When CdZn<sub>3</sub>Mg<sub>2</sub>S<sub>2</sub>Se<sub>4</sub> [No. 1] ((100) biaxial strain, ε = -1.5%) is calculated with PET-OMat-S (machine-learned potential), the total energy per atom referenced to zero strain is 3.552 meV per atom and the mean in-plane normal stress in the tension-positive convention is -1.561 GPa.
When dehydroxylated pyrophyllite (Al<sub>2</sub>Si<sub>4</sub>O<sub>11</sub>) (+0.75% uniaxial deformation along [010]) is calculated with r²SCAN+D3(BJ), the total energy per atom referenced to zero strain is 0.377 meV per atom and the longitudinal stress in uniaxial tension (+) or compression (−) is 1.269 GPa.
When Sn<sub>2</sub>ZnMgAs<sub>4</sub> [No. 82] ((100) biaxial strain, ε = -1%) is calculated with r²SCAN+D3(BJ)-ATM, the total energy per atom referenced to zero strain is 1.337 meV per atom and the mean in-plane normal stress in the tension-positive convention is -0.828 GPa.
When RbCsGeBr<sub>4</sub> [No. 107] ((110) biaxial strain, ε = -2%) is calculated with MACE-MPA-0+D3(BJ) (machine-learned potential), the total energy per atom referenced to zero strain is 2.840 meV per atom and the mean in-plane normal stress in the tension-positive convention is -0.617 GPa.
We ran PET-OMAD-S (machine-learned potential) on Al<sub>6</sub>Co<sub>4</sub>NbTa [No. 139] (+1% biaxial (100) strain at constant perpendicular cell length) and found that its total energy per atom referenced to zero strain is 3.031 meV per atom and its mean in-plane normal stress in the tension-positive convention is 3.668 GPa.
We ran WC on Cd<sub>3</sub>MgS<sub>3</sub>Se [No. 156] (+2.4% biaxial (0001) strain at constant perpendicular cell length) and found that its total energy per atom referenced to zero strain is 11.53 meV per atom and its mean in-plane normal stress in the tension-positive convention is 2.882 GPa.
We ran PET-OMat-S (machine-learned potential) on ZrMg<sub>2</sub>N<sub>2</sub> [No. 164] (uniaxial [0001] strain of -3%, laterally clamped) and found that its total energy per atom referenced to zero strain is 6.648 meV per atom and its longitudinal stress in uniaxial tension (+) or compression (−) is -5.242 GPa.
We ran PET-MAD-S 1.6 (machine-learned potential) on AuLiCuPSe4 [I-4] (+0.5% uniaxial strain along [001]) and found that its total energy per atom referenced to zero strain is 0.055 meV per atom and its longitudinal stress in uniaxial tension (+) or compression (−) is 0.162 GPa.
We ran r²SCAN+D3(BJ) on GeSbSe<sub>3</sub> [No. 148] (+1% uniaxial deformation along [1-100]) and found that its total energy per atom referenced to zero strain is 0.500 meV per atom and its longitudinal stress in uniaxial tension (+) or compression (−) is 0.592 GPa.
When R-diniobium pentoxide [No. 12] ([010], [001] shear strain component = +1.8%) is calculated with SevenNet-l3i5 (machine-learned potential), the total energy per atom referenced to zero strain is 0.640 meV per atom and the shear component of the stress tensor is 0.775 GPa.
When In2S3 [R-3c] (+0.5% biaxial strain in the (10-10) plane) is calculated with PET-MAD-S 1.6+D3(BJ) (machine-learned potential), the total energy per atom referenced to zero strain is 0.412 meV per atom and the mean in-plane normal stress in the tension-positive convention is 0.588 GPa.
When MoNb<sub>2</sub>O<sub>8</sub> [No. 1] ((001) biaxial strain, ε = +1.6%) is calculated with DFT (r2SCAN), the total energy per atom referenced to zero strain is 4.274 meV per atom and the mean in-plane normal stress in the tension-positive convention is 2.895 GPa.
When PdPtHf<sub>4</sub> [No. 123] (+2.4% uniaxial deformation along [001]) is calculated with r²SCAN+SOC (remark: doubtful), the total energy per atom referenced to zero strain is 2.652 meV per atom.
We ran SevenNet-0 (machine-learned potential) on Sn<sub>2</sub>GeSi [No. 25] (uniaxial [010] strain of -2.25%, laterally clamped) (remark: doubtful: it relaxed to a cell whose proportions differ from the given one's by over 8%) and found that its total energy per atom referenced to zero strain is 3.405 meV per atom and its longitudinal stress in uniaxial tension (+) or compression (−) is -1.683 GPa.
When Pt<sub>2</sub>Mn<sub>3</sub> [No. 123] (+2% uniaxial deformation along [100]) is calculated with PET-OMat-S (machine-learned potential) (remark: not the ground state), the total energy per atom referenced to zero strain is 1.926 meV per atom and the longitudinal stress in uniaxial tension (+) or compression (−) is 2.027 GPa.
We ran DFT-PBEsol on Cs4Cu4Te3Se [Cm] (-4.5% uniaxial strain along [100], other dimensions held) and found that its total energy per atom referenced to zero strain is 6.002 meV per atom and its longitudinal stress in uniaxial tension (+) or compression (−) is -1.120 GPa.
When SrAl2Te4 [I422] (-2.25% biaxial strain in the (001) plane) is calculated with WC, the total energy per atom referenced to zero strain is 6.072 meV per atom and the mean in-plane normal stress in the tension-positive convention is -1.411 GPa.
We ran DFT (r2SCAN) on Zn<sub>2</sub>MgS<sub>2</sub>Te [No. 44] (uniaxial [100] strain of -2.4%, laterally clamped) and found that its total energy per atom referenced to zero strain is 4.687 meV per atom and its longitudinal stress in uniaxial tension (+) or compression (−) is -2.645 GPa.
We ran r²SCAN+D3(BJ) on PtZrHfS<sub>6</sub> [No. 156] ((0001) biaxial strain, ε = +0.75%) and found that its total energy per atom referenced to zero strain is 1.417 meV per atom and its mean in-plane normal stress in the tension-positive convention is 1.416 GPa.
We ran DFT (LDA) on Ga3Al3TeSe2S3 [P31m] (+1% biaxial strain in the (0001) plane) and found that its total energy per atom referenced to zero strain is 1.573 meV per atom and its mean in-plane normal stress in the tension-positive convention is 1.126 GPa.
We ran BEEF-vdW on MgSnSe<sub>2</sub> [No. 186] (+1.6% uniaxial deformation along [1-100]) and found that its total energy per atom referenced to zero strain is 0.747 meV per atom and its longitudinal stress in uniaxial tension (+) or compression (−) is 0.516 GPa.
When Au<sub>4</sub>Sr<sub>4</sub>As<sub>3</sub>P [No. 44] ((001) biaxial strain, ε = -0.5%) is calculated with DFT-PBEsol, the total energy per atom referenced to zero strain is 0.290 meV per atom and the mean in-plane normal stress in the tension-positive convention is -0.376 GPa.
We ran r²SCAN+SOC on lanthanum orthotantalate [No. 36] ((100) biaxial strain, ε = -1.5%) and found that its total energy per atom referenced to zero strain is 4.377 meV per atom and its mean in-plane normal stress in the tension-positive convention is -3.479 GPa.
We ran DFT (r2SCAN) on GaInSSe<sub>2</sub> [No. 9] ((010) biaxial strain, ε = -1%) and found that its total energy per atom referenced to zero strain is 1.169 meV per atom and its mean in-plane normal stress in the tension-positive convention is -0.723 GPa.
We ran PET-OMAD-S (machine-learned potential) on titanium(IV) oxide [No. 33] (+2% uniaxial deformation along [010]) and found that its total energy per atom referenced to zero strain is 1.066 meV per atom and its longitudinal stress in uniaxial tension (+) or compression (−) is 0.718 GPa.
We ran DFT (r2SCAN) on Bi<sub>2</sub>Sr<sub>2</sub>O<sub>7</sub> [No. 74] ((010) biaxial strain, ε = -0.5%) and found that its total energy per atom referenced to zero strain is 0.472 meV per atom and its mean in-plane normal stress in the tension-positive convention is -1.000 GPa.
We ran DFT (r2SCAN) on indium gallium zinc oxide [No. 160] ([0001], [11-20] shear strain component = +3%) and found that its total energy per atom referenced to zero strain is 2.119 meV per atom and its shear component of the stress tensor is 1.972 GPa.
We ran PET-MAD-S 1.6 (machine-learned potential) on FeSi [Pm-3m] (+1% biaxial strain in the (001) plane) and found that its total energy per atom referenced to zero strain is 2.947 meV per atom and its mean in-plane normal stress in the tension-positive convention is 4.484 GPa.
We ran DFT (r2SCAN) on MgCd2Zn2S5 [Imm2] (+1% biaxial strain in the (001) plane) and found that its total energy per atom referenced to zero strain is 0.894 meV per atom and its mean in-plane normal stress in the tension-positive convention is 0.631 GPa.
We ran DFT-PBEsol on SrRaBr<sub>4</sub> [No. 166] (+3% biaxial (0001) strain at constant perpendicular cell length) and found that its total energy per atom referenced to zero strain is 11.49 meV per atom and its mean in-plane normal stress in the tension-positive convention is 1.593 GPa.
We ran CHGNet 0.3.0 (machine-learned potential) on LiSrP [P-6m2] (+2.4% biaxial strain in the (11-20) plane) and found that its total energy per atom referenced to zero strain is 4.571 meV per atom and its mean in-plane normal stress in the tension-positive convention is 1.252 GPa.
We ran MACE-MPA-0+D3(BJ) (machine-learned potential) on ZrMgN<sub>2</sub> [No. 166] ((0001) biaxial strain, ε = -1%) and found that its total energy per atom referenced to zero strain is 3.437 meV per atom and its mean in-plane normal stress in the tension-positive convention is -4.963 GPa.